Computed values

BEEF-vdW gives La3Rh4Sn4 [Immm] (on the lattice of La3Rh4Ge4) a N(E) within ~0.4 eV of EF of 0.616 states/eV per atom.